DFT results

| compound | system | functional | remark | result |
|---|---|---|---|---|
| sapphire (Al2O3) | Si incorporated on the Al sublattice (Si_Al), q = +1, without phonon-carrier scattering, orientational average | r2SCAN + T-matrix and Boltzmann transport | this method missed its lab check on dopants that give free carriers; the defect's scattering is probably a little low | threshold defect concentration (lowering the lattice thermal conductivity at 300 K by 10%) 3.3e+20 cm⁻³ |
| gas-phase dissociative electron attachment e⁻ + HfCl3(SMe) → HfCl3 + SMe⁻ | - | ωB97M-V//ωB97X-D3(BJ) | not checked against measurements | thermochemical threshold energy at 0 K 2.06 eV |
| parallel-stacked heterobilayer of SnSe2 on ZrSe2 switched from AbC AbC to AbC BcA by interlayer sliding | stacking listed bottom to top, anions in uppercase, layers strained to a common in-plane lattice constant | LDA | not checked against measurements | lattice constant 3.740 Å; change in the electrostatic potential step (vacuum above minus below) -75.8 mV; switchable 2D polarization (half the magnitude of the change in the vertical dipole per area) 0.336 pC/m; sliding barrier (out of AbC AbC stacking) 36.35 meV per unit cell; sliding barrier per area (out of AbC AbC stacking) 3.000 meV/Å²; sliding barrier (out of AbC BcA stacking) 3.70 meV per unit cell |
| O-site N with added H close to the a-Al2O3/a-InGaZnO4 interface | within non-crystalline InGaZnO4, 2.5 Å from interface no. 1 | HSE06 | one site in one model; the passivant doesn't stay bonded at the defect; its depth differs with its charge | net spin moment (charge state +2) 0.00 μB |
| amorphous SiO2 with a surface OH concentration of 4.1 per nm² | reaction O-H* + O-AlMe2* → (O)2AlMe* + CH4 (later ligand exchange; following O-H* + AlMe3 → O-AlMe2* + CH4; the grafted Al is bonded to one O and one OH of the surface), A = 1.45 nm² per surface cell | transition-state theory on r2SCAN+rVV10 | this method missed its lab check on barriers; a higher saddle may lie on the way; one patch of a glass that a learned potential made | log10 of the rate constant of crossing the barrier in s⁻¹ (100 °C) 5.7; log10 of the rate constant of crossing the barrier in s⁻¹ (200 °C) 7.1; log10 of the rate constant of crossing the barrier in s⁻¹ (300 °C) 8.0; log10 of the rate constant of crossing the barrier in s⁻¹ (400 °C) 8.7 |
| elementary step SiHF* + * → SiF* + H* on Ir(211) | - | rev-vdW-DF2 | the saddle is mainly another motion than the bond's breaking | Si-H distance in the transition state (breaking bond) 1.51 Å; magnitude of the transition state's imaginary frequency (rigid slab) 86 cm-1; net Bader charge on the adsorbate in the transition state 0.67 e; zero-point correction to the forward barrier -0.03 eV |
| bare Si(001)-2×1 surface with one Ga atom buried just below the reaction site | reaction PH3(g) → PH2* + H* (dissociative adsorption) at the two atoms of one dimer (bare Si and bare Si), A = 2.36 nm² per surface cell | transition-state theory on rev-vdW-DF2//r2SCAN+rVV10 | r2SCAN+rVV10 missed its lab check on barriers | log10 of the rate of crossing the barrier in s⁻¹ (from the gas at 1 Torr, per free site, 600 °C) 4.3; log10 of the rate of crossing the barrier in s⁻¹ (from the gas at 1 Torr, per free site, 800 °C) 4.0; log10 of the rate of crossing the barrier in s⁻¹ (from the gas at 1 Torr, per free site, 1000 °C) 3.8 |
| loss of a C atom from CCC* to the Rh(111) surface, leaving C2* + C* | - | harmonic transition-state theory on optB88-vdW//rev-vdW-DF2 | the same calculation in rev-vdW-DF2 missed its lab check on barriers; the barrier may be too low, as DFT didn't follow the whole path | log10 of the forward rate constant in s⁻¹ (200 °C) 0.3; log10 of the forward rate constant in s⁻¹ (300 °C) 2.5; log10 of the forward rate constant in s⁻¹ (400 °C) 4.1; log10 of the backward rate constant in s⁻¹ (300 °C, per site at unit coverages) 0.8 |
| gaseous TiCl3(OiPr)⁺ | doublet, cation of: trichloro(isopropoxo)titanium | ωB97X-D3(BJ) | the ion is at best metastable | zero-point energy 2.730 eV |
| SiBr2* dissociation into SiBr* and Br* on Si-terminated C54 TiSi2(111) with 17.6 Si adatoms per nm² | in-plane cell area 1.36 nm² | harmonic transition-state theory on RPBE//rev-vdW-DF2 | the surface itself rearranges; the layer rearranges into a lower form than its reference; the layer has a lower arrangement that the search missed; the barrier may be far too high, as the path may not begin at the reactant's lowest pose; the search may have missed a lower arrangement of the layer | log10 of the forward rate constant in s⁻¹ (200 °C) 7.4; log10 of the forward rate constant in s⁻¹ (300 °C) 8.3; log10 of the forward rate constant in s⁻¹ (400 °C) 9.0; log10 of the backward rate constant in s⁻¹ (300 °C, per site at unit coverages) 7.0 |
| homogeneous gas reaction Nb(CH3)3Cl2 + SiH2 → Nb(SiH2Cl)(CH3)3Cl (bond insertion) | - | collision theory for hard spheres 5 Å across | not checked against measurements; no saddle was found, and the real rate may be far lower; may be far slower at low pressure | log10 of an upper bound on the rate constant in cm³ molecule⁻¹ s⁻¹ (100 °C, high-pressure limit) -9.4; log10 of an upper bound on the rate constant in cm³ molecule⁻¹ s⁻¹ (200 °C, high-pressure limit) -9.3; log10 of an upper bound on the rate constant in cm³ molecule⁻¹ s⁻¹ (300 °C, high-pressure limit) -9.3; log10 of an upper bound on the rate constant in cm³ molecule⁻¹ s⁻¹ (400 °C, high-pressure limit) -9.2 |
| hydrogen interstitial defect in amorphous In-Ga-Zn oxide of metal composition In:Ga:Zn = 1:1:4 | average over sites | HSE06 + transition-state theory with r2SCAN prefactors | a learned potential made the glass; not checked against measurements; only 11 of 24 sites gave a value; in r2SCAN it would probably ionise first at some sites; a larger cell would probably lower r2SCAN's barrier at most sites | log10 of the lowest-barrier hop's rate per second (charge -1, from H on metal to a hydroxyl, at 100 °C) -1.4; log10 of the lowest-barrier hop's rate per second (charge -1, from H on metal to a hydroxyl, at 250 °C) 2.8; log10 of the lowest-barrier hop's rate per second (charge -1, from H on metal to a hydroxyl, at 400 °C) 5.2 |